According to ωB97M-V/SMD//B3LYP-D4 with no outer waters, the aqueous conversion of [Zr(C6H5O7)(OH)2(H2O)2]⁻ (capped octahedral, singlet, ligand bound by 1 alcohol O and 2 carboxyl O, protonated at carboxyl O) to [Zr(C6H5O7)(OH)2(H2O)]⁻ (octahedral, singlet, ligand bound by 1 alcohol OH and 2 carboxyl O, protonated at coordinated alcohol O) (balanced by liquid water; ligand, in any protonation state: citrate) (remark: not checked against measurements) has a standard-state Gibbs free energy change (25 °C) of -2.4 kJ mol⁻¹.

At the r2SCAN level, the vacancy–Zr complex (VIn–ZrIn) in bixbyite In2O3 in Ia-3 (ground-state configuration in each charge state) (remark: not checked against measurements) shows a defect relaxation volume in charge state -2 at EF = E_VBM of 4.7 Å³, a relaxation volume in charge state -2 with the Fermi level at the conduction band minimum of -6.1 Å³, a biaxial strain coefficient of the defect formation energy ((001) plane, tensile positive), lowest value over all orientations, charge state -2, Fermi energy at the valence-band edge of -69 meV/%, a biaxial strain coefficient of the defect formation energy ((001) plane, tensile positive), highest value over all orientations, charge state -2, Fermi energy at the valence-band edge of -40 meV/%, a dE_f/dε for uniaxial stress ∥ [110] (ε > 0 in tension, q = -2, EF = E_VBM, min. over orientations) of -50 meV/% and a max ∂E_form/∂ε for [110] uniaxial stress, tension positive, maximum taken over orientations, charge state q = -2, εF = VBM of 12 meV/%.

According to RPBE on r²SCAN geometries, Rh on the Nb site (RhNb) in hexagonal Nb1 Si2 in P6222 (Δμi ≤ 0 and vacancy E_f ≥ 0 as the only bounds on the rich limits, no limits from other compounds) (remark: not checked against measurements) has a dissolution energy of Rh from bulk Rh (Nb-rich) of 0.92 eV and a dissolution energy of Rh from bulk Rh (Si-rich) of -0.66 eV.

According to r²SCAN+rVV10, the reaction Si-O + CH3OH → Si-OCH3 + H-O of one molecule with one Si-O bond in non-crystalline Zn2SiO4 (at one Si–O bond, 1.58 Å long, picked to give a low transition state, the attacked Si bound to 4 O and the leaving O bound to 1 Si and 1 Zn at 136° to the bond, taken at the TS) (remark: a learned potential made the glass; other bonds change too; the attacked bond doesn't fully break; a higher saddle may lie on the way) has a Bader charge on Si at the site of attack of 3.21 e, a QTAIM charge of the leaving O atom of -1.44 e, a Bader charge of the oxygen from the molecule of -1.23 e and a net Bader charge on the transferring H of 0.65 e.

At the CCSD(T)//ωB97X-D3(BJ) level, the gas-phase dissociation SnMe3(OSiH3) → SnMe3 + SiH3O (remark: not checked against measurements) shows a bond dissociation energy (BDE) at 0 K of 4.52 eV.

According to r²SCAN+rVV10//rev-vdW-DF2, the reaction WBr5* + H* → WBr4* + HBr* on Si-terminated tetragonal WSi2(112) precovered with 7.2 H per nm² (1.24 nm² cell) (remark: the same calculation in rev-vdW-DF2 missed its lab check on clean surfaces' barriers; the layer rearranges into a higher form than its reference, and a lower one may exist; the barrier may be too high, as the path starts above the reactants' lowest state) has an activation barrier from reactants adsorbed at infinite separation of 2.20 eV.

According to DD-r²SCAN, Sb on the Hf site (SbHf) in tetragonal Hf1 O4 Si1 in I41/amd (total spin moment of 1 μB in the -4 charge state and 0 μB in the -5 charge state) (remark: one charge is never the lowest (negative U); it has rearranged away from the named sites; an unsure charge correction) has a configuration-coordinate difference ΔQ between the q = -4 and q = -5 equilibrium geometries of 3.02 amu^½ Å and a maximum atomic displacement between charge states -4 and -5 of 0.21 Å.

According to r2SCAN, the H–Y complex (H_i–Y_Zr) in monoclinic ZrO2 in P21/c (ground-state configuration in each charge state) (remark: not checked against measurements) has a lowest principal value of the force dipole tensor at defect charge q = 0 (positive when it dilates the crystal) of 4.2 eV, a median of the three elastic dipole tensor eigenvalues for the defect with charge 0 (positive when the crystal tends to expand) of 8.4 eV and an elastic dipole tensor, max. principal value (q = 0, > 0 for expansion) of 13.2 eV.

At the LAK on r²SCAN geometries level, an O atom (bonded to 2 In and 2 Zn; 3.35 Å from the defect) at interstitial H (charge +1; as a hydroxyl; nearest metals Ga at 2.5 Å, In at 2.7 Å, Ga at 2.9 Å, In at 3.1 Å and Zn at 3.1 Å) in amorphous InGaZnO4 (cooled at 3 K/ps) (remark: such values missed their lab check; a learned potential made the glass) shows an electric quadrupole coupling constant C_Q of the O-17 nucleus of -1.53 MHz.

According to HISS, B on Si's site next to Mg on Si's site in 4H-SiC in P63mc (on the quasi-cubic site of Si and the quasi-cubic site of Si, net spin 2 μB at charge +1 and 3 μB at charge 0) (remark: the spin is unsure; a lower electronic state was found; the carrier changes its orbital on the way; from an extrapolated curve; such barriers missed their lab check, and real ones can be far lower) has a classical h⁺ capture barrier (CCD curve crossing, q_initial = 0) of 0.11 eV.

At the transition-state theory with Eckart tunneling on r²SCAN-D4//ωB97X-D3(BJ) level, the metathesis reaction SnHCl3 + SiH4 → SnH2Cl2 + SiH3Cl in the gas phase (remark: not checked against measurements) shows a log10 of the high-pressure-limit rate constant (cm³ molecule⁻¹ s⁻¹) at 100 °C of -31.3, a log10 of the high-pressure-limit rate constant (cm³ molecule⁻¹ s⁻¹) at 200 °C of -27.4, a log10 of the high-pressure-limit rate constant (cm³ molecule⁻¹ s⁻¹) at 300 °C of -24.9 and a log10 of the high-pressure-limit rate constant (cm³ molecule⁻¹ s⁻¹) at 400 °C of -23.0.

According to r2SCAN, wurtzite GaN alloyed with Ca and Sn at 12.5% and 12.5% of the cation sites, respectively (zero stress, single Ga36Ca6Sn6N48 SQS, lowest-energy unconstrained switching path found, 48 f.u. reversed) (remark: not checked against measurements) has a polarization switching barrier of 79.6 meV per formula unit.

According to r²SCAN+rVV10, the band of the C-O stretch of CO bonded to Mo (the highest in wavenumber of 3 such; one mode per cell) at the reacting site after the step Mo(CO)6 → Mo(CO)5* + CO* on clean W(110) surface (simulation cell of 1.1 nm²) (remark: not checked against measurements; the product may have lower forms) has an out-of-plane IR intensity per cell of 630 km/mol.

At the r²SCAN+rVV10 level, the etch step H(g) → H (on its neighbour C), with the surface's C-C parted (the first reaction of H• near the C-C back bond of (*C)2(*CF)CF) on F-terminated diamond(100)-(2×1) with one F per dimer atom (cell area 1.01 nm²) shows an interatomic C-H distance in the activated complex (bond made by the reaction) of 1.42 Å and a lower bound on the imaginary-mode wavenumber of the transition state of 1021 cm-1.

At the harmonic transition-state theory on r²SCAN+rVV10//rev-vdW-DF2 level, Si3H8* → SiH3SiHSiH3* + H* on Si-precovered Co/Si-terminated CoSi(100) (13.7 Si/nm²) (A = 1.17 nm²) (remark: the same calculation in rev-vdW-DF2 missed its lab check on clean surfaces' barriers; the slab's lower magnetic state isn't used) shows a log10 kf(200 °C) in s⁻¹ of 8.1, a log10 kf(300 °C) in s⁻¹ of 8.8, a log10 kf(400 °C) in s⁻¹ of 9.3, a log₁₀(k_−1/s⁻¹), reverse step, per site with θ = 1 for each reacting adsorbate, T = 300 °C of -0.7 and a log10 of the reaction probability per gas-surface collision at 300 °C of -3.2.

According to binary-encounter-Bethe (BEB) theory on G0W0 levels//ωB97X-D3(BJ), gaseous Rh(SiH3)(CO)4 (name: tetracarbonyl(silyl)rhodium) (remark: not checked against measurements) has a maximum total EI cross section of 21.8 Å² and a position of the maximum in the electron ionisation cross-section of 84 eV.

At the r2SCAN level, an In atom (bonded to 6 O; 3.96 Å from the defect) at interstitial H (charge -1; as H on metal; nearest metals In at 1.8 Å, Zn at 2.2 Å, In at 2.8 Å, In at 3.2 Å and In at 3.2 Å) in amorphous In-Ga-Zn oxide (In:Ga:Zn = 10:1:1) (remark: such values missed their lab check, which had only other elements; a learned potential made the glass; usually not the lowest form at this charge; includes a lasting rearrangement of the glass) shows an indium-115 quadrupolar coupling C_Q of 268 MHz and a quadrupolar asymmetry parameter ηQ of 0.50.

At the r2SCAN level, the vacancy–Sc complex (VGa–ScGa) in wurtzite GaN in P63mc (ground-state configuration in each charge state) (remark: not checked against measurements) shows a defect relaxation volume in charge state -1 at EF = E_VBM of 7.3 Å³, a relaxation volume in charge state -1 with the Fermi level at the conduction band minimum of 1.6 Å³, a strain derivative of the defect formation energy, dE_f/dε, for biaxial tension in the (001) plane, q = -1, EF at the VBM of -162 meV/%, a dE_f/dε for uniaxial stress ∥ [100] (ε > 0 in tension, q = -1, EF = E_VBM, min. over orientations) of -56 meV/% and a max ∂E_form/∂ε for [100] uniaxial stress, tension positive, maximum taken over orientations, charge state q = -1, εF = VBM of -53 meV/%.

According to PBEsol, Pd5 cluster on Rh(111) (lowest-energy geometry found, no chemical reaction with the support) (remark: the same calculation in r2SCAN+rVV10 missed its lab check) has an Eb = [n E_adatom/slab − E_cluster/slab − (n − 1) E_slab]/n of 0.42 eV, a formation energy per atom relative to the bulk metal of 0.31 eV, an E_bind per atom, free-atom reference (positive = stable) of 4.14 eV and a splitting energy into 3-atom + 2-atom adsorbed clusters of 0.93 eV.

According to HSE06-D3(BJ)//r²SCAN+rVV10, the reaction Al-N-H* + AlCl3 → Al-N-AlCl2* + HCl (next cycle's ligand exchange; following N-H* + AlMe3 → N-AlMe2* + CH4 and then N-AlMe2* + NH3 → N-AlMe(NH2)* + CH4 and then N-AlMe(NH2)* + NH3 → N-Al(NH2)2* + CH4; the grafted Al is bonded to one N and two NH2 of the surface) on NH2/NH-terminated β-Si3N4(0001) (6.0 and 6.0 nm⁻², respectively) (simulation cell of area 1.50 nm²) (remark: not checked against measurements) has an initial-state adsorption energy ΔE_ads (negative if energetically favourable) of -2.89 eV, a reaction energy from separated reactants to separated products of -1.14 eV, a reaction energy from isolated reactants to adsorbed products (before desorption) of -2.05 eV and a desorption energy of the gaseous byproduct of 0.91 eV.

According to r2SCAN, the recoil ejection of TiH from the surface of bare TiN(100) + 8.4 H/nm² (TiH pushed outward along the surface normal as a whole, 4 Ti-N and 1 Ti-H bonds to the substrate, Ti 2.78 Å under the highest atom, 0.71 nm² surface cell, 0 K) has a mean length of its Ti–N bonds with the surface prior to the kick of 2.10 Å, a Ti–H bond length to the surface before the recoil of 2.26 Å, a Ti-H bond length within the group before the kick of 1.79 Å, a Σq_Bader of the group before the kick of 1.20 e, a Bader partial charge on the recoil titanium atom before it is kicked of 1.75 e and an avg. Bader charge (bonded H neighbors, pre-kick) of -0.72 e.

At the DD-r²SCAN level, P on Si's site next to a vacancy of Si in α-quartz SiO2 in P3221 (net spin 1 μB at charge -2 and 0 μB at charge -3, in a metastable form at charge -3) (remark: one charge is never the lowest (negative U); an unsure charge correction) shows a configuration-coordinate difference ΔQ between the q = -2 and q = -3 equilibrium geometries of 5.66 amu^½ Å and a maximum atomic displacement between charge states -2 and -3 of 0.68 Å.

At the HSE06 ΔSCF on r²SCAN+rVV10 geometries level, a surface Ta atom (bonded to 5 O, and to Cl of the adsorbate; 1.9 Å below the adsorbate-free surface's top heavy atom) beside reacted SiH2Cl2 (split into ClH2Si (on O) and Cl (on Ta)) on Ta2O5 (amorphous, 4.7 surface OH per nm²) (at a coverage of 0.79/nm²) (remark: its lab check passed, but had no case like this; one small patch, and a learned potential made the glass; the surface is metastable, as it has a lower form; its calibration, in a metal, may not carry over; other products may be lower; less sure for a transition metal in a compound) shows a Ta 4f7/2 core ionization energy (relative to the vacuum level of the surface with no adsorbate, calibrated using one experimental peak) of 31.03 eV.

According to PW6B95-D3(BJ)//ωB97X-D3(BJ), the reactant complex of the gas-phase oxidative addition Ru(Me-amd)2(CO) + HI → RuH(Me-amd)2I(CO) (singlet; Me-amd: N,N'-dimethylacetamidinate) (remark: not checked against measurements) has a ΔH_298 with respect to the isolated reactants of -47.8 kJ mol⁻¹.